When Mg3P2 (space group Pn-3m, no. 224) (-0.75% biaxial strain in the (111) plane) is calculated with SevenNet-0 (machine-learned potential), the ΔE vs. the undeformed cell is 0.894 meV/atom and the mean in-plane stress σ∥ (positive = tensile) is -0.866 GPa.